Computed values

We ran ωB97X-D3(BJ) on the gas-phase oxidative addition Ru(dmbd)(CO)2 + SiH2Cl2 → Ru(SiH2Cl)(dmbd)Cl(CO)2 (dmbd: 2,3-dimethylbutadiene) and found that its Mayer bond order between the formerly bonded Si and Cl atoms in the product is 0.10. We ran DFT (r2SCAN) on Pt migration by the vacancy mechanism in Hf (P63/mmc) (on Hf's site, paired with a vacancy of Hf) (remark: this method missed its lab check on differences between solutes) and found that its E_a for diffusion, equilibrium c_v is 3.24 eV and its activation energy for diffusion with a frozen-in vacancy concentration is 0.72 eV. We ran DFT (r2SCAN) on an O atom (bonded to 1 Ga and 2 Zn; 3.98 Å from the defect) at interstitial H (charge -1; as a hydroxyl; nearest metals In at 2.5 Å, Zn at 2.7 Å, Zn at 2.7 Å, In at 3.6 Å and Ga at 3.6 Å) in InGaZnO4 in a low-density amorphous state at 4.75 g/cm³ (remark: not checked against measurements; a learned potential made the glass; metals trap two of the electrons, and in HSE06 such forms are almost never as stable as charge +1; without the cell's charged background, about 0.2 eV higher per unit of positive charge; with the core hole its sign may differ) and found that its initial-state ΔBE(O 1s) vs. the O mean in the defect-free film is -0.19 eV and its ΔE_B(O 1s, initial state) with respect to the same site in the defect-free cell is -0.17 eV. We ran DFT (r2SCAN) on an In atom (bonded to 5 O; 3.93 Å from the defect) at interstitial H (charge -1; as a hydroxyl; nearest metals Ga at 2.4 Å, Ga at 2.5 Å, In at 2.6 Å, Ga at 2.8 Å and In at 3.2 Å) in amorphous In-Ga-Zn-O (In:Ga:Zn = 2:3:1) (remark: such values missed their lab check, which had only other elements; a learned potential made the glass; the structure isn't a minimum in HSE06; metals trap two of the electrons, and in HSE06 such forms are almost never as stable as charge +1) and found that its ¹¹⁵In quadrupolar coupling constant C_Q is -211 MHz and its electric field gradient asymmetry parameter is 0.63.